Calculated properties

* [Bi(NO3)(H2O)7]²⁺ dissolved in water, square antiprismatic, singlet, ligand bound by 1 O; ligand, in any protonation state: nitrate: B3LYP-D4/C-PCM with 12 explicit outer waters (remark: a species often fell apart among outer waters) mean bismuth–ligand oxygen bond length 2.885 Å, Bi–water bond distance (avg.) 2.510 Å, number of hydrogen bonds donated to outer-sphere water molecules 12, number of hydrogen bonds accepted from outer-sphere water molecules 8